[DFT (r2SCAN)] tetragonal Y2CuAu3 (#99): N(E_F) with SOC = 0.35 per eV per atom
[DFT (r2SCAN)] cubic ScIrBi (#216): N(E_F) with SOC = 0.81 per eV per atom